Simulation summary

We ran r2SCAN+rVV10 with HSE06 band edges on the monolayer MoSi₂N₄/iridium ditelluride interface (remark: this method failed a lab check: a barrier's change between two contacts, against spectra) and found that its electron barrier height is 1.36 eV and its hole barrier height is 1.02 eV.
When InGaSb₂ (001) [P4̄m2] [zincblende (100)] contacted by iron platinum (001) [P4/mmm] is calculated with r2SCAN+rVV10 with HSE06 band edges (remark: this method failed a lab check: a barrier's change between two metals on one substrate), the electron barrier height is 0.150 eV and the hole barrier height is -0.0378 eV.
We ran r2SCAN+rVV10 with HSE06 band edges on potassium arsenide (0001) [P6₃/mmc] contacted by tantalum hemicarbide (011̄1) [P3̄m1] (remark: this method failed a lab check: a barrier's change between two metals on one substrate) and found that its electron barrier height is -0.181 eV and its hole barrier height is 0.910 eV.
When Fm-3m Ag(111) on Fm-3m CaF2(111) is calculated with r2SCAN+rVV10 with HSE06 band edges (remark: this method failed a lab check: a barrier's change between two metals on one substrate), the electron barrier height is 3.64 eV and the hole barrier height is 5.85 eV.
When iridium (111) bonded to calcium fluoride (111) (fluorite type) is calculated with r2SCAN+rVV10 with HSE06 band edges, the electron barrier height is 4.47 eV.
When I41md NbP(103) on P63mc CdSe(10-10) is calculated with r2SCAN+rVV10 with HSE06 band edges (remark: this method failed a lab check: a barrier's change between two metals on one substrate), the electron barrier height is 0.175 eV and the hole barrier height is 1.28 eV.
When zirconia (111) [P2₁/c] contacted by copper dialuminide (101) [I4/mcm] is calculated with r2SCAN+rVV10 with HSE06 band edges (remark: this method failed a lab check: a barrier's change between two metals on one substrate), the electron barrier height is 0.539 eV and the hole barrier height is 4.66 eV.
When SrMg₂As₂ (101̄1) [P3̄m1] contacted by NbRu (110) [P4/mmm] is calculated with r2SCAN+rVV10 with HSE06 band edges (remark: this method failed a lab check: a barrier's change between two metals on one substrate), the electron barrier height is 0.433 eV and the hole barrier height is 1.43 eV.
We ran r2SCAN+rVV10 with HSE06 band edges on Pmmn CuTe(001) on P212121 BeO2H2(101) (remark: this method failed a lab check: a barrier's change between two metals on one substrate) and found that its electron barrier height is 3.70 eV and its hole barrier height is 3.91 eV.
We ran r2SCAN+rVV10 with HSE06 band edges on Cmcm NiB(010) on Fm-3m SrSe(100) (remark: this method failed a lab check: a barrier's change between two metals on one substrate) and found that its electron barrier height is 1.42 eV and its hole barrier height is 1.52 eV.
We ran r2SCAN+rVV10 with HSE06 band edges on lutetium pyrosilicate (010) [C2/m] contacted by NdGa₂ (0001) [P6/mmm] (remark: this method failed a lab check: a barrier's change between two metals on one substrate; 4f levels left out) and found that its electron barrier height is 1.13 eV and its hole barrier height is 5.59 eV.
We ran r2SCAN+rVV10 with HSE06 band edges on chromium (110) bonded to boron oxide (011̄1) (trigonal boria type) and found that its electron barrier height is 3.28 eV.